DFT results

Crystal, Space group, System, Functional, Remark, Result, experimental value
Ga5Al3Te3Se5, P3m1, -, LDA, -, theoretical widest gap near the Fermi level 0.466 eV; theoretical gap between filled and empty levels 0.466 eV, -
wurtz-stannite Cu2ZnSiS4, -, "As substituting for S (site 1 of 3), 1-in-16 replacement", HSE, -, theoretical widest gap near the Fermi level 1.479 eV; theoretical gap between filled and empty levels 0.692 eV; net spin moment of the cell 1 μB; largest spin moment on one atom 0.228 μB, "undoped Cu2ZnSiS4 (orthorhombic, wurtzite-derived, Pmn21): band gap = 3.04 eV"
GaAl3As3Sb, Amm2, "Sn substituting for Al (next to 2 As and 2 Sb), 1 in 12", r2SCAN+SOC, -, theoretical widest gap near the Fermi level 0.400 eV; theoretical gap between filled and empty levels 0.000 eV, -
Cd6SSe2Te3, "P-4m2, no. 115", -, DD-r2SCANH, -, theoretical widest gap near the Fermi level 1.604 eV; theoretical gap between filled and empty levels 1.604 eV, -
Al5P3AsSb, "R3m, no. 160", "Ge substituting for As, 1-in-4 replacement", HSE, doubtful, theoretical widest gap near the Fermi level 0.723 eV; net spin moment of the cell 0.000 μB; largest spin moment on one atom 0.000 μB, -
Hf2SnSSe5, P3m1, -, SOGGA, -, theoretical widest gap near the Fermi level 0.344 eV; theoretical gap between filled and empty levels 0.344 eV, -
RaFeTeO6, "P312, no. 149", "neutral Fe self-interstitial, 27-atom simulation cell", r²SCAN, "doubtful: the moment doesn't fit the electron count, so bands are partly filled on this k-mesh", theoretical widest gap near the Fermi level 0.615 eV; theoretical gap between filled and empty levels 0.000 eV, -
VNCl4, "P-1, no. 2", -, HSE06+D3(BJ), -, theoretical widest gap near the Fermi level 2.640 eV; theoretical gap between filled and empty levels 2.640 eV, -
Al4CO4, "Cmc2_1, no. 36", -, r2SCANh, -, theoretical widest gap near the Fermi level 5.049 eV; theoretical gap between filled and empty levels 5.049 eV, -
Cs2BaCd2Se4, "C2/m, no. 12", "Sb substituting for Se (3-fold site), 1-in-12 replacement", r2SCAN+D4, -, theoretical widest gap near the Fermi level 1.346 eV; theoretical gap between filled and empty levels 0.470 eV, -
LiBa2ReN4, "P2_1/m, no. 11", -, HSE, -, theoretical widest gap near the Fermi level 2.830 eV; theoretical gap between filled and empty levels 2.830 eV, -
MgHgZnS3, C2, "Bi substituting for Hg, 1 in 5", GGA-PBEsol, doubtful: it relaxed to a cell whose proportions differ from the given one's by over 8%, theoretical widest gap near the Fermi level 1.401 eV; theoretical gap between filled and empty levels 0.000 eV, -